[PBEsol] B3P2As(11-20) surface (P3m1), 8.1 Å film: CBM depth below vacuum = 5.08 eV